Calculated properties

solid Cu3(C9H24N3Si2)2(hmds) (C9H24N3Si2 has SMILES CN(C)C(=N[Si](C)(C)C)[N-][Si](C)(C)C), molecular crystal, space group C2/c, 2 formula units per primitive cell by rev-vdW-DF2 (remark: this method missed its lab check on differences between like compounds; melting and decomposition are ignored; this method overstates metal-organics' vapor pressures, on average over tenfold; this functional's sublimation energies depend on the pseudopotentials) -> decimal logarithm of the saturated vapour pressure in Pa at 25 °C -11.1, decimal logarithm of the saturated vapour pressure in Pa at 200 °C 0.0, decimal logarithm of the saturated vapour pressure in Pa at 250 °C 1.8, decimal logarithm of the saturated vapour pressure in Pa at 300 °C 3.3, subl. temp. (VP = 1 mmHg) 533 K
amorphous phase of In-Ga-Zn-O with 3:1:1 cation stoichiometry, In atom (bonded to 4 O at 2.02 to 2.12 Å), defect-free, quenched sample 7 by LAK on r²SCAN geometries (remark: such values missed their lab check, which had only other elements; a learned potential made the glass) -> ¹¹⁵In nuclear quadrupole coupling constant (C_Q) -250 MHz
polar orthorhombic ZrO2 doped with 3.12% Mg (cation-site basis) with both compensating (1.56%) and uncompensated (1.56%) vacancies on the O sites, stress-free, one quasi-random Zr31MgO62 cell, uniform polarization reversal with oxygen crossing the cation planes, through Pbcm by PBEsol (remark: not checked against measurements) -> activation barrier for ferroelectric switching 124.8 meV per formula unit, energy difference between the reversed and initial states at fixed dopant positions 8.4 meV per formula unit, ½ΔP on switching, c-axis component 65.3 μC/cm²
amorphous InGaZnO4, In atom (bonded to 5 O and 1 H; to 6 O without the defect; 1.83 Å from the defect) at an O vacancy holding one H (charge -1; as H on metal; the missing O was bonded to 3 In and 1 Zn; nearest metals In at 2.1 Å, In at 2.1 Å, In at 2.4 Å, Zn at 2.4 Å and Zn at 3.0 Å) by r²SCAN (remark: such values missed their lab check, which had only other elements; a learned potential made the glass; it may ionize in a larger cell; metals trap two of the electrons, and in HSE06 such forms are almost never as stable as charge +1) -> ¹¹⁵In nuclear quadrupole coupling constant (C_Q) -280 MHz, EFG asymmetry parameter η 0.87
pristine (010) facet of β-phase Ga2O3, S atom (bonded to H and C, and to Ga of the surface; donating an H bond to O) of intact adsorbed EtSH, coverage 0.73 per nm² by r²SCAN ΔSCF on r²SCAN+rVV10 geometries (remark: not checked against measurements; the surface is metastable, as it has a lower form; at best metastable, as a reacted form is lower) -> S 2p3/2 XPS chemical shift with respect to gaseous ethanethiol (S bonded to H and C) 0.49 eV, initial-state part of the S 2p3/2 shift (relative to S bonded to H and C in gaseous EtSH) 2.27 eV, final-state (screening) part of the S 2p3/2 shift (relative to S bonded to H and C in gaseous EtSH) -1.78 eV
α-cristobalite SiO2(101) slab terminated by 2.4 Me3SiO and 2.4 OH groups per nm² of surface, C atom (in a molecule with no bond to the surface; bonded to 2 H, C and Zn; one of 2 alike) of intact adsorbed ZnEt2, coverage 0.61 per nm² by r²SCAN on r²SCAN+rVV10 geometries (remark: one of several forms of this termination) -> ground-state QTAIM charge of C -0.29 e, atoms-in-molecules (AIM) charge on C with the core vacancy present and its charge counted -1.14 e, ΔN_Bader of the adsorbate (core-hole state minus ground state, overestimates charge transfer) 0.10, range of initial-state C 1s core-level shifts among like atoms (max − min) 0.12 eV
ordered Hf0.5Zr0.5O2 (Pc), Y at the Zr position adjacent to Y at the Hf position, polar orthorhombic phase, Hf and Zr in alternate (001) planes, charge -1, spin 1/2, about C1 symmetry, nucleus: Hf with 7 O at 2.06 to 2.22 Å, 2.12 Å from the atom with the most spin by DD-PBE0 on HSE06 geometries (remark: this charge is never the stable one; the isotropic part lacks core polarization) -> isotropic hyperfine coupling constant of ¹⁷⁷Hf -17.7 MHz, ¹⁷⁷Hf dipolar HFC A_dip (A∥ = A_iso + 2A_dip) -0.59 MHz
a-Ga-Zn-O (cation ratio Ga:Zn = 1:5), Ga atom (bonded to 4 O; 3.21 Å from the defect) at an O vacancy with one H 2.1 Å away (charge -1; as H on metal; the missing O was bonded to 1 Ga and 2 Zn; the metals nearest to the vacant site are Ga at 1.4 Å, Zn at 1.7 Å, Zn at 1.7 Å, Zn at 2.9 Å and Ga at 3.2 Å) by HSE06 on r²SCAN geometries (remark: such values missed their lab check; a learned potential made the glass; metals trap two of the electrons, and in HSE06 such forms are almost never as stable as charge +1) -> C_Q(⁷¹Ga) 12.9 MHz